DFT results

formula & symmetry & functional & remark & result \\
\hline
Fe11Co7Al2 & P4/mmm & r2SCAN & - & bulk modulus B$_{0}$ 193 GPa \\
cubic ZnS(110)/Bi$_{2}$GeTe$_{4}$(0001) stack & - & r²SCAN+rVV10 & - & separation work 0.261 J/m²; minimum distance across the interface d$_{min}$ 3.26 Å; interfacial dipole shift 0.294 eV \\
TaSb$_{2}$(001) deposited on monoclinic ZrO$_{2}$(11$\bar{1}$) & - & r²SCAN+rVV10 with HSE06 band edges & this method failed a lab check: a barrier's change between two metals on one substrate & Schottky barrier height for electrons 1.21 eV; Schottky barrier height for holes 3.99 eV \\
La$_{2}$BiO$_{2}$(101)/Cs$_{2}$O(0001) stack & - & r²SCAN+rVV10 & - & minimum distance across the interface d$_{min}$ 2.21 Å; interfacial dipole shift 1.15 eV \\
In$_{0.5}$Ga$_{0.5}$As/In$_{0.625}$Ga$_{0.375}$As$_{0.625}$Sb$_{0.375}$, (001) orientation, at the in-plane lattice constant of InP & - & HSE06 + spin-orbit coupling & - & CBM of In$_{0.625}$Ga$_{0.375}$As$_{0.625}$Sb$_{0.375}$ relative to In$_{0.5}$Ga$_{0.5}$As 0.115 eV; VBM of In$_{0.5}$Ga$_{0.5}$As relative to In$_{0.625}$Ga$_{0.375}$As$_{0.625}$Sb$_{0.375}$ -0.476 eV; theoretical bandgap of In$_{0.5}$Ga$_{0.5}$As 0.652 eV; theoretical bandgap of In$_{0.625}$Ga$_{0.375}$As$_{0.625}$Sb$_{0.375}$ 0.291 eV \\
V$_{3}$Si contact to In$_{2}$AsP(110) & - & r2SCAN & - & interfacial energy γ 0.749 J/m² \\
CaO(100)/GeSe(100) stack & - & r²SCAN+rVV10 & - & separation work 0.548 J/m²; minimum distance across the interface d$_{min}$ 1.90 Å; interfacial dipole shift -1.61 eV \\
BiOCl(001)/MoSe$_{2}$(0001) interface & - & r²SCAN+rVV10 with HSE06 band edges & - & VBM of BiOCl relative to MoSe$_{2}$ -2.89 eV; CBM of BiOCl relative to MoSe$_{2}$ -0.924 eV \\